## initially bare Si(100), with buckled dimers (p(2×2)), then modified (added Cl: 13.5 per nm²), recoil ejection of Cl from the surface, kick along the outward normal to the Cl atom, which has 1 Cl-Si bond to the surface and is outermost, 1.18 nm² cell at 0 K
RPBE on r²SCAN geometries results
remark: the same calculation in r2SCAN missed its lab check on differences between elements' cohesive energies
frozen-atom removal energy (to take neutral Cl far away with every atom frozen): 4.05 eV